DFT results

| Formula | System | Method | Remark | Charge state stable throughout the band gap of amorphous Si3N4 [e] |
|---|---|---|---|---|
| an N dangling bond (backed by two Si) with added H near the interface of SiO2 on Si3N4 | 5.1 Å into the amorphous Si3N4 from interface 1 | HSE06 | one site in one model; shallow levels aren't counted; a lower structure may be missing | 0.00 |